Calculated properties

According to r²SCAN+rVV10, In(NH₃)₂F₃ (space group C2/m) has an electron mass (at 3° from the normal to the bc plane) of 0.42 m_e and an electron mass (across that direction) of 0.54 m_e.

According to r²SCAN shifted to the HSE06 gap, the silver indium hafnium sulfide AgInHfS₄ (space group Imma) has a refractive index at long wavelengths of 2.72, an electronic permittivity of 7.39, a refractive index at 589 nm of 3.12, a birefringence at long wavelengths of 0.108, a birefringence at 589 nm of 0.132 and an onset of direct absorption at 1 per μm of 1.79 eV.

According to r²SCAN+rVV10, the sodium neptunium chloride NaNp₂Cl₈ (space group P-1) has a sizes of spin moments (with spin-orbit coupling, Np) of 3.09 μB and a net spin moment (with spin-orbit coupling) of 6.74 μB per formula unit.

According to DFT-r2SCAN, V6RhAl (space group Pm-3) (remark: metallic, and in good metals electrons carry most of the heat) has a bulk over shear modulus of 2.22, a longitudinal sound speed of 6.96 km/s, a transverse sound speed of 3.69 km/s, a mean sound speed of 4.13 km/s, a Debye temperature of 517 K and a minimum lattice thermal conductivity of 1.4 W/(m K).